## α-cristobalite SiO2(101) with 4.9 single silanols per nm², reaction O-SiHCl2* + H2O2 → O-SiCl2(OH)* + H2O (oxidant's insertion; following O-H* + SiHCl3 → O-SiHCl2* + HCl; the grafted Si is bonded to one O of the surface), 1.63 nm² cell
HSE06-D3(BJ)//r2SCAN+rVV10 with a ωB97M-V cluster correction results
remark: not checked against measurements
adsorption energy E_ads of the reactant (negative = exothermic): -0.69 eV
E(separated products) − E(separated reactants): -4.98 eV
energy change on going from infinitely separated reactants to surface-bound products, before any desorb: -5.11 eV
gaseous product desorption energy: 0.13 eV